Simulation summary

Crystal; Symmetry; System; Theory; Surface energy [J/m²]
Sc3Si; P4_2/n; (110) facet; DFT (r2SCAN); 1.34
Nb5Ge; Cmmm; (110) facet; DFT-LDA; 2.38
ZnBeO2; Pna21; (120) surface; DFT (r2SCAN); 1.28
ThNb2O7; C2/m; (401) facet; DFT (r2SCAN); 0.86
Lu3Co2Si3; Cmcm; (011) facet; DFT (r2SCAN); 1.80
Pr4Cu3Bi8; P-42m; (100) facet; DFT (r2SCAN); 0.68
Y8VNi7Bi8; F-43m; (110) facet; DFT (r2SCAN); 1.14
Cd2Pb2As3P; C2; (001) surface; r2SCAN+rVV10; 0.60
Nb2Co3Ge; P63/mmc; (11-23) surface; DFT (r2SCAN); 2.55
Cu16Zn8SnGe7S32; P-42m; (101) facet; DFT (r2SCAN); 0.57
BaZnBiAs; I4/mmm; (103) surface; r2SCAN+rVV10; 0.63
FeRh2Cd; P4/mmm; (103) facet; DFT (r2SCAN); 1.86
YMg5Pd6; Cmmm; (121) facet; DFT (r2SCAN); 1.11
ZrSb; P2_13; (201) facet; DFT (r2SCAN); 1.20
spinel CdIn2Se4; -; (311) facet; r2SCAN+rVV10; 0.57
V4Al5; C2/m; (310) surface; DFT (r2SCAN); 1.75